Simulation summary

Crystal, Space group, Method, Result
Mg4MnO5, I4/m, r2SCAN+U, magnetization M 0.00 μB per atom
monoclinic NbBr₄ (niobium tetrabromide), #9, r2SCAN+D4, formation energy per atom -1.02 eV/atom
orthorhombic Li₃P₂O₂N₃, #36, HSE06, calculated bandgap energy 7.14 eV
rhombohedral MnNb₂O₆ (manganese niobate), #146, r2SCAN+U, magnetization M 0.00 μB per atom
FeRhReO6, P-421m, r2SCAN+rVV10, decomposition energy ΔEd (compound minus competing phases) 16 meV/atom
trigonal FeZrCl₆, #163, r2SCAN+rVV10, density 3.04 g/cc; decomposition energy ΔEd (compound minus competing phases) -9 meV/atom; atomization energy per atom 4.14 eV/atom
monoclinic LiCuAl₂Se₄, #7, HSE06, magnetization M 0.00 μB per atom
monoclinic ScIBr₂, #12, HSE06, calculated bandgap energy 3.49 eV